Formula & Space group & System & Method & ΔE (PBEsol) with respect to the trial's reported lower-lying structure [meV per atom] \\
\hline
Gd2Ge2O7 & Fd-3m & compare: structure & PBEsol against the same structure relaxed again & -25 \\